Relaxed structures from a DFT study of Cd on Ga's site at the threading edge (a-type) dislocation in GaN (P63mc)

They can include metastable forms and reference structures, such as a clean host or a free molecule. Learned potentials proposed many of the starting structures, and made any amorphous part.

The defect in the dipole's cell (CdGa339N340, charge -1), relaxed in r2SCAN:
680
Lattice="27.1075 0 -0.0001 1.6682 27.6389 -0.0003 0 0 10.3674" pbc="T T T"
Ga 22.829 0.223 0.002
Ga 16.086 0.311 0.005
Ga 26.226 0.367 0.001
Ga 2.528 0.545 0.002
Ga 12.691 0.501 0.002
Ga 5.928 0.693 0.002
Ga 9.295 0.679 0.002
Ga 17.828 2.94 0
Ga 21.145 2.9 0
Ga 24.474 2.961 -0.001
Ga 0.737 3.102 0
Ga 14.477 3.078 0.001
Ga 4.155 3.296 0
Ga 11.076 3.282 0
Ga 7.618 3.459 0.002
Ga 18.031 8.423 0
Ga 21.16 8.373 -0.001
Ga 24.297 8.412 -0.001
Ga 27.404 8.538 0
Ga 14.941 8.557 0
Ga 3.321 8.751 -0.001
Ga 11.93 8.766 -0.001
Ga 19.631 11.166 -0.001
Ga 22.704 11.153 -0.001
Ga 16.589 11.298 -0.001
Ga 25.761 11.262 -0.001
Ga 4.54 17.356 0
Ga 7.627 17.417 0.001
Ga 10.713 17.375 0.001
Ga 23.957 19.646 0.013
Ga 2.909 20.069 0
Ga 12.332 20.105 0.001
Ga 6.047 20.16 0.001
Ga 9.197 20.172 0.001
Ga 24.812 22.512 0.018
Ga 17.471 22.577 0
Ga 28.16 22.709 0.001
Ga 4.346 22.846 -0.001
Ga 14.139 22.778 -0.001
Ga 7.613 22.907 0
Ga 10.87 22.885 0
Ga 19.41 25.162 0.002
Ga 26.273 25.268 0
Ga 15.975 25.366 0
Ga 2.574 25.451 0
Ga 12.597 25.548 0
Ga 5.939 25.587 0
Ga 9.267 25.624 0.001
Ga 21.199 19.186 0.107
N 18.029 8.431 1.949
N 21.16 8.377 1.948
N 24.298 8.416 1.948
N 27.408 8.549 1.947
N 14.936 8.572 1.948
N 3.328 8.772 1.939
N 11.921 8.789 1.939
N 6.147 9.175 1.891
N 9.106 9.183 1.89
N 19.635 11.178 1.939
N 22.702 11.163 1.939
N 16.598 11.316 1.941
N 25.752 11.277 1.939
N 1.641 11.503 1.939
N 13.609 11.536 1.94
N 4.574 11.806 1.925
N 10.678 11.822 1.925
N 7.626 11.934 1.92
N 21.172 13.918 1.926
N 18.159 14.046 1.932
N 24.198 13.992 1.928
N 27.174 14.241 1.937
N 15.188 14.292 1.939
N 3.04 14.497 1.935
N 12.213 14.524 1.936
N 6.085 14.645 1.934
N 9.169 14.653 1.934
N 19.694 16.732 1.914
N 22.675 16.667 1.905
N 16.761 17.045 1.937
N 25.606 16.97 1.931
N 1.485 17.214 1.937
N 13.767 17.256 1.94
N 4.534 17.367 1.94
N 7.626 17.425 1.942
N 10.718 17.387 1.942
N 21.216 19.443 1.9
N 23.954 19.705 1.928
N 18.43 19.781 1.933
N 26.936 19.921 1.932
N 15.417 19.978 1.938
N 2.912 20.072 1.943
N 12.33 20.109 1.946
N 6.047 20.159 1.946
N 9.197 20.172 1.947
N 19.467 0.163 1.968
N 22.826 0.188 1.97
N 16.091 0.276 1.971
N 26.227 0.333 1.965
N 2.528 0.512 1.966
N 12.691 0.473 1.968
N 5.928 0.672 1.971
N 9.294 0.659 1.972
N 17.828 2.92 1.965
N 21.144 2.881 1.963
N 24.473 2.935 1.964
N 0.739 3.072 1.964
N 14.478 3.051 1.966
N 4.155 3.263 1.969
N 11.075 3.252 1.971
N 7.617 3.45 1.984
N 19.523 5.624 1.958
N 22.781 5.622 1.958
N 16.259 5.704 1.961
N 26.06 5.701 1.96
N 2.279 5.859 1.964
N 12.951 5.863 1.965
N 5.695 6.131 1.975
N 9.544 6.138 1.976
N 24.768 22.482 1.968
N 17.505 22.56 1.967
N 28.151 22.687 1.956
N 4.345 22.828 1.955
N 14.147 22.762 1.958
N 7.612 22.894 1.956
N 10.871 22.872 1.957
N 19.4 25.118 1.978
N 22.831 25.06 1.981
N 26.28 25.234 1.964
N 15.969 25.339 1.965
N 2.576 25.419 1.961
N 12.595 25.526 1.964
N 5.938 25.563 1.962
N 9.265 25.605 1.964
N 21.116 22.267 2.213
Ga 19.478 2.01 2.593
Ga 22.814 2.032 2.594
Ga 16.129 2.12 2.594
Ga 26.185 2.167 2.594
Ga 2.482 2.348 2.596
Ga 12.74 2.314 2.596
Ga 5.913 2.529 2.6
Ga 9.318 2.517 2.6
Ga 21.15 4.721 2.593
Ga 17.873 4.76 2.593
Ga 24.435 4.772 2.593
Ga 0.651 4.904 2.594
Ga 14.568 4.888 2.594
Ga 4.044 5.096 2.599
Ga 11.19 5.09 2.599
Ga 7.619 5.313 2.636
Ga 16.434 7.541 2.595
Ga 19.578 7.462 2.594
Ga 22.741 7.46 2.593
Ga 25.897 7.536 2.594
Ga 1.905 7.679 2.595
Ga 13.337 7.687 2.596
Ga 4.923 7.891 2.595
Ga 10.33 7.898 2.595
Ga 21.164 10.21 2.592
Ga 24.258 10.25 2.593
Ga 18.077 10.266 2.593
Ga 15.034 10.413 2.593
Ga 27.319 10.387 2.593
Ga 3.212 10.611 2.59
Ga 12.043 10.63 2.59
Ga 6.129 10.965 2.589
Ga 9.128 10.972 2.589
Ga 19.634 13.003 2.588
Ga 22.703 12.987 2.587
Ga 25.752 13.108 2.588
Ga 16.606 13.152 2.59
Ga 1.63 13.346 2.588
Ga 13.629 13.382 2.589
Ga 4.598 13.618 2.591
Ga 10.66 13.634 2.591
Ga 7.629 13.733 2.591
Ga 21.169 15.727 2.579
Ga 24.217 15.809 2.581
Ga 18.148 15.872 2.583
Ga 15.201 16.141 2.587
Ga 27.171 16.084 2.585
Ga 3.049 16.326 2.59
Ga 12.21 16.354 2.591
Ga 6.093 16.464 2.592
Ga 9.164 16.473 2.592
Ga 22.651 18.472 2.559
Ga 19.738 18.552 2.569
Ga 25.516 18.818 2.579
Ga 16.861 18.899 2.585
Ga 1.41 19.052 2.588
Ga 13.84 19.095 2.589
Ga 4.499 19.198 2.59
Ga 10.75 19.218 2.591
Ga 7.625 19.253 2.591
Ga 23.09 21.422 2.633
Ga 19.187 21.528 2.564
Ga 26.53 21.723 2.577
Ga 15.764 21.793 2.571
Ga 2.732 21.896 2.583
Ga 12.48 21.939 2.586
Ga 5.994 21.989 2.588
Ga 9.236 22.004 2.589
Ga 21.104 24.15 2.609
Ga 24.596 24.308 2.587
Ga 17.636 24.391 2.581
Ga 28.023 24.511 2.587
Ga 14.243 24.595 2.587
Ga 4.286 24.661 2.589
Ga 7.609 24.73 2.59
Ga 10.914 24.709 2.59
Ga 22.812 26.917 2.595
Ga 19.429 26.976 2.585
Ga 26.222 27.068 2.592
Ga 16.023 27.178 2.592
Ga 2.526 27.25 2.592
Ga 5.923 27.405 2.593
Ga 12.629 27.37 2.593
Ga 9.276 27.451 2.593
Ga 7.629 8.448 2.719
N 16.442 7.539 4.54
N 19.58 7.464 4.541
N 22.74 7.463 4.541
N 25.891 7.535 4.539
N 1.887 7.67 4.534
N 13.357 7.677 4.535
N 4.89 7.866 4.524
N 10.366 7.872 4.524
N 7.631 8.155 4.512
N 21.164 10.202 4.534
N 24.263 10.239 4.534
N 18.072 10.255 4.534
N 15.028 10.395 4.534
N 27.328 10.368 4.533
N 3.223 10.59 4.529
N 12.035 10.61 4.53
N 6.145 10.921 4.507
N 9.114 10.929 4.507
N 19.626 12.987 4.525
N 22.709 12.971 4.524
N 16.593 13.132 4.529
N 25.769 13.084 4.526
N 1.652 13.318 4.529
N 13.613 13.357 4.532
N 4.617 13.592 4.523
N 10.645 13.609 4.524
N 7.631 13.71 4.52
N 21.166 15.704 4.509
N 24.237 15.779 4.511
N 18.135 15.852 4.518
N 27.196 16.048 4.525
N 15.187 16.114 4.53
N 3.067 16.302 4.53
N 12.197 16.332 4.532
N 6.101 16.448 4.53
N 9.16 16.456 4.531
N 22.681 18.417 4.472
N 19.726 18.528 4.489
N 25.556 18.758 4.512
N 16.854 18.869 4.526
N 1.427 19.029 4.533
N 13.833 19.075 4.536
N 4.508 19.187 4.536
N 7.627 19.246 4.538
N 10.746 19.207 4.538
N 19.029 21.561 4.55
N 26.58 21.728 4.543
N 15.723 21.797 4.54
N 2.746 21.904 4.544
N 12.469 21.942 4.546
N 5.998 21.997 4.546
N 9.234 22.009 4.547
N 19.478 2.041 4.558
N 22.816 2.059 4.558
N 16.122 2.163 4.557
N 26.187 2.201 4.555
N 2.484 2.384 4.559
N 12.734 2.351 4.561
N 9.314 2.543 4.57
N 5.915 2.554 4.569
N 21.151 4.739 4.551
N 17.875 4.78 4.552
N 24.434 4.792 4.551
N 0.646 4.928 4.552
N 14.572 4.913 4.553
N 4.04 5.124 4.561
N 11.192 5.117 4.563
N 7.618 5.325 4.595
N 23.319 21.373 4.56
N 21.043 24.261 4.597
N 24.604 24.343 4.56
N 17.604 24.443 4.554
N 28.03 24.544 4.552
N 14.23 24.623 4.553
N 4.29 24.686 4.552
N 7.61 24.749 4.553
N 10.909 24.728 4.553
N 22.81 26.946 4.568
N 19.41 27.048 4.554
N 26.227 27.106 4.558
N 16.009 27.223 4.558
N 2.531 27.288 4.556
N 5.926 27.434 4.559
N 12.62 27.4 4.56
N 9.275 27.475 4.56
Ga 23.973 19.661 5.132
Ga 24.792 22.482 5.139
Ga 19.462 0.187 5.188
Ga 22.82 0.207 5.185
Ga 16.081 0.319 5.186
Ga 26.223 0.364 5.185
Ga 2.527 0.545 5.185
Ga 12.688 0.506 5.186
Ga 5.928 0.693 5.185
Ga 9.294 0.68 5.185
Ga 17.828 2.94 5.184
Ga 21.144 2.899 5.184
Ga 24.47 2.955 5.183
Ga 0.736 3.1 5.183
Ga 14.477 3.08 5.183
Ga 4.155 3.295 5.183
Ga 11.075 3.284 5.183
Ga 7.618 3.459 5.185
Ga 19.525 5.632 5.182
Ga 22.779 5.632 5.182
Ga 16.264 5.712 5.18
Ga 26.054 5.711 5.18
Ga 2.271 5.87 5.176
Ga 12.959 5.873 5.176
Ga 5.697 6.156 5.172
Ga 9.543 6.163 5.172
Ga 18.031 8.424 5.183
Ga 21.16 8.374 5.183
Ga 24.297 8.411 5.183
Ga 27.404 8.537 5.183
Ga 14.942 8.558 5.184
Ga 3.321 8.75 5.182
Ga 11.931 8.767 5.183
Ga 6.18 9.118 5.162
Ga 9.077 9.126 5.161
Ga 19.631 11.168 5.183
Ga 22.704 11.154 5.183
Ga 16.591 11.302 5.183
Ga 25.761 11.262 5.183
Ga 1.653 11.48 5.18
Ga 13.601 11.515 5.181
Ga 4.595 11.778 5.177
Ga 10.66 11.794 5.177
Ga 7.628 11.909 5.176
Ga 21.17 13.907 5.179
Ga 18.149 14.034 5.181
Ga 24.211 13.975 5.18
Ga 27.193 14.215 5.178
Ga 15.175 14.272 5.18
Ga 3.058 14.475 5.181
Ga 12.199 14.503 5.182
Ga 6.093 14.63 5.181
Ga 9.163 14.638 5.182
Ga 22.686 16.644 5.174
Ga 19.69 16.721 5.178
Ga 25.625 16.941 5.171
Ga 16.754 17.029 5.178
Ga 1.496 17.194 5.18
Ga 13.761 17.238 5.183
Ga 4.541 17.356 5.183
Ga 7.628 17.417 5.184
Ga 10.715 17.375 5.184
Ga 18.444 19.764 5.183
Ga 26.93 19.906 5.176
Ga 15.429 19.968 5.184
Ga 2.911 20.069 5.181
Ga 12.336 20.104 5.184
Ga 6.048 20.159 5.184
Ga 9.2 20.171 5.184
Ga 17.426 22.602 5.182
Ga 28.158 22.706 5.169
Ga 4.346 22.845 5.18
Ga 14.139 22.779 5.18
Ga 7.614 22.907 5.182
Ga 10.871 22.884 5.182
Ga 22.816 25.069 5.202
Ga 19.347 25.211 5.202
Ga 26.269 25.261 5.185
Ga 2.572 25.45 5.183
Ga 15.959 25.377 5.186
Ga 12.594 25.549 5.184
Ga 5.939 25.587 5.183
Ga 9.266 25.624 5.184
Ga 21.244 19.244 5.302
Ga 20.633 22.492 5.311
N 26.227 0.334 7.148
N 2.528 0.514 7.149
N 17.827 2.923 7.149
N 21.144 2.882 7.147
N 24.471 2.933 7.147
N 0.739 3.072 7.147
N 14.471 3.061 7.149
N 19.524 5.625 7.142
N 22.781 5.623 7.142
N 16.258 5.706 7.144
N 26.059 5.7 7.143
N 2.278 5.858 7.147
N 12.949 5.867 7.149
N 18.03 8.432 7.132
N 21.161 8.378 7.132
N 24.298 8.416 7.132
N 27.408 8.548 7.13
N 14.936 8.574 7.132
N 3.329 8.77 7.122
N 11.92 8.79 7.123
N 6.147 9.174 7.074
N 9.106 9.183 7.074
N 19.635 11.181 7.123
N 22.701 11.165 7.122
N 16.599 11.319 7.125
N 25.752 11.276 7.123
N 1.643 11.499 7.122
N 13.609 11.536 7.124
N 4.575 11.805 7.108
N 10.678 11.821 7.109
N 7.626 11.933 7.104
N 21.172 13.924 7.11
N 24.199 13.991 7.112
N 18.162 14.053 7.115
N 27.179 14.23 7.119
N 15.187 14.292 7.122
N 3.041 14.494 7.119
N 12.213 14.523 7.12
N 6.086 14.644 7.117
N 9.169 14.653 7.118
N 22.678 16.673 7.092
N 19.698 16.756 7.099
N 25.624 16.942 7.109
N 16.757 17.044 7.117
N 1.491 17.209 7.121
N 13.765 17.255 7.124
N 4.537 17.366 7.124
N 7.627 17.424 7.125
N 10.717 17.386 7.125
N 21.236 19.503 7.1
N 24.028 19.607 7.069
N 18.401 19.784 7.101
N 26.96 19.914 7.12
N 15.403 19.98 7.124
N 2.925 20.073 7.125
N 12.324 20.11 7.129
N 6.052 20.159 7.13
N 9.196 20.172 7.131
N 24.891 22.499 7.117
N 17.387 22.592 7.133
N 28.191 22.697 7.13
N 4.356 22.832 7.136
N 14.115 22.77 7.137
N 7.613 22.895 7.139
N 10.861 22.875 7.139
N 26.284 25.235 7.149
N 2.58 25.423 7.144
N 15.943 25.359 7.149
N 12.586 25.532 7.147
N 5.939 25.566 7.146
N 9.263 25.607 7.147
N 19.461 0.164 7.156
N 22.822 0.183 7.151
N 16.072 0.303 7.151
N 12.683 0.482 7.151
N 5.927 0.674 7.155
N 9.291 0.662 7.155
N 4.155 3.264 7.153
N 11.072 3.256 7.154
N 7.616 3.452 7.167
N 5.695 6.131 7.159
N 9.543 6.139 7.16
N 20.652 22.441 7.174
N 22.826 25.038 7.161
N 19.321 25.199 7.156
Ga 22.644 18.479 7.741
Ga 19.746 18.593 7.741
Ga 19.479 2.013 7.778
Ga 22.813 2.03 7.777
Ga 16.121 2.136 7.78
Ga 26.185 2.168 7.778
Ga 2.482 2.35 7.78
Ga 12.736 2.321 7.781
Ga 5.913 2.53 7.783
Ga 9.316 2.52 7.784
Ga 21.15 4.722 7.777
Ga 17.873 4.763 7.777
Ga 24.435 4.772 7.776
Ga 0.65 4.904 7.777
Ga 14.566 4.894 7.778
Ga 4.043 5.097 7.782
Ga 11.188 5.093 7.782
Ga 7.618 5.314 7.82
Ga 16.434 7.543 7.778
Ga 19.578 7.463 7.778
Ga 22.741 7.461 7.777
Ga 25.897 7.536 7.778
Ga 1.905 7.679 7.779
Ga 13.337 7.689 7.779
Ga 4.923 7.891 7.779
Ga 10.33 7.899 7.779
Ga 21.164 10.211 7.776
Ga 18.078 10.268 7.777
Ga 24.258 10.25 7.776
Ga 15.035 10.415 7.777
Ga 27.32 10.385 7.777
Ga 3.213 10.609 7.774
Ga 12.043 10.631 7.774
Ga 6.13 10.964 7.773
Ga 9.128 10.972 7.773
Ga 19.635 13.007 7.771
Ga 22.702 12.988 7.771
Ga 25.752 13.105 7.772
Ga 16.609 13.156 7.772
Ga 1.634 13.339 7.772
Ga 13.629 13.381 7.772
Ga 4.6 13.616 7.775
Ga 10.66 13.633 7.775
Ga 7.63 13.732 7.775
Ga 21.167 15.736 7.761
Ga 24.217 15.807 7.764
Ga 18.153 15.883 7.763
Ga 15.199 16.139 7.771
Ga 27.185 16.066 7.77
Ga 3.055 16.322 7.774
Ga 12.208 16.352 7.775
Ga 6.095 16.463 7.776
Ga 9.164 16.472 7.776
Ga 25.575 18.762 7.771
Ga 16.848 18.894 7.769
Ga 1.433 19.044 7.772
Ga 13.831 19.093 7.774
Ga 4.508 19.196 7.774
Ga 10.746 19.217 7.775
Ga 7.627 19.252 7.775
Ga 23.594 21.285 7.827
Ga 18.995 21.566 7.77
Ga 26.628 21.725 7.766
Ga 15.71 21.801 7.772
Ga 2.756 21.897 7.769
Ga 12.464 21.94 7.771
Ga 5.999 21.99 7.772
Ga 9.232 22.004 7.773
Ga 21.011 24.22 7.793
Ga 24.605 24.312 7.777
Ga 17.6 24.413 7.774
Ga 28.032 24.518 7.771
Ga 14.229 24.601 7.773
Ga 4.29 24.663 7.773
Ga 7.609 24.731 7.774
Ga 10.909 24.711 7.774
Ga 22.808 26.91 7.78
Ga 19.401 27.016 7.791
Ga 26.223 27.07 7.775
Ga 16.012 27.192 7.778
Ga 2.528 27.253 7.776
Ga 5.923 27.406 7.777
Ga 12.624 27.374 7.777
Ga 9.275 27.453 7.777
Ga 7.629 8.448 7.902
N 19.478 2.047 9.742
N 22.823 2.072 9.74
N 16.121 2.161 9.744
N 26.19 2.204 9.739
N 12.734 2.349 9.746
N 2.485 2.384 9.743
N 21.152 4.742 9.735
N 17.874 4.781 9.736
N 24.437 4.796 9.734
N 0.647 4.929 9.736
N 14.571 4.912 9.738
N 4.04 5.125 9.745
N 11.192 5.116 9.747
N 16.442 7.539 9.723
N 19.58 7.464 9.725
N 22.74 7.464 9.724
N 25.892 7.537 9.722
N 1.888 7.671 9.718
N 13.356 7.676 9.719
N 4.889 7.866 9.708
N 10.365 7.871 9.708
N 7.63 8.155 9.695
N 21.164 10.201 9.717
N 24.264 10.24 9.717
N 18.072 10.253 9.718
N 15.026 10.393 9.718
N 27.328 10.369 9.717
N 3.223 10.59 9.713
N 12.033 10.608 9.714
N 6.145 10.921 9.691
N 9.113 10.929 9.691
N 19.625 12.984 9.708
N 22.709 12.97 9.708
N 16.588 13.126 9.712
N 25.769 13.085 9.71
N 1.651 13.319 9.714
N 13.609 13.353 9.715
N 4.617 13.592 9.707
N 10.643 13.608 9.708
N 7.63 13.71 9.704
N 21.165 15.7 9.691
N 18.123 15.837 9.698
N 24.237 15.78 9.695
N 27.194 16.05 9.711
N 15.177 16.104 9.714
N 3.066 16.303 9.714
N 12.193 16.33 9.716
N 6.1 16.448 9.714
N 9.158 16.456 9.714
N 22.676 18.424 9.655
N 19.69 18.495 9.658
N 16.825 18.84 9.71
N 25.543 18.764 9.706
N 1.425 19.03 9.717
N 13.823 19.073 9.72
N 4.506 19.187 9.721
N 7.625 19.246 9.722
N 10.742 19.207 9.722
N 23.375 21.378 9.695
N 18.92 21.476 9.707
N 26.583 21.733 9.732
N 15.71 21.799 9.739
N 2.746 21.904 9.731
N 12.464 21.943 9.733
N 5.997 21.997 9.731
N 9.232 22.01 9.731
N 17.619 24.432 9.745
N 21.098 24.383 9.717
N 24.609 24.351 9.744
N 28.033 24.545 9.736
N 14.232 24.623 9.739
N 4.291 24.686 9.736
N 7.61 24.749 9.737
N 10.909 24.728 9.737
N 22.833 26.985 9.747
N 26.232 27.113 9.74
N 16.011 27.219 9.744
N 2.533 27.289 9.74
N 5.927 27.434 9.743
N 12.621 27.4 9.744
N 9.275 27.475 9.744
N 9.313 2.542 9.754
N 5.915 2.554 9.753
N 7.618 5.325 9.779
N 19.407 27.046 9.757
Ga 6.179 9.118 10.345
Ga 9.077 9.126 10.345
Cd 21.118 22.19 10.294
Ga 19.464 0.188 10.365
Ga 19.525 5.632 10.366
Ga 22.78 5.633 10.365
Ga 16.264 5.712 10.364
Ga 26.055 5.713 10.363
Ga 2.271 5.871 10.359
Ga 12.959 5.872 10.36
Ga 5.697 6.157 10.356
Ga 9.543 6.162 10.356
Ga 1.652 11.481 10.365
Ga 13.599 11.512 10.365
Ga 4.595 11.778 10.361
Ga 10.66 11.793 10.361
Ga 7.627 11.909 10.36
Ga 21.17 13.903 10.363
Ga 18.145 14.025 10.364
Ga 24.21 13.975 10.364
Ga 27.192 14.217 10.364
Ga 15.171 14.266 10.364
Ga 3.058 14.475 10.365
Ga 12.197 14.502 10.365
Ga 6.093 14.63 10.365
Ga 9.163 14.638 10.366
Ga 22.684 16.641 10.356
Ga 19.677 16.699 10.357
Ga 25.622 16.942 10.363
Ga 16.743 17.016 10.362
Ga 1.495 17.195 10.365
Ga 13.758 17.237 10.366
Ga 18.411 19.745 10.36
Ga 26.928 19.907 10.364
Ga 15.421 19.966 10.363
Ga 22.806 25.108 10.366
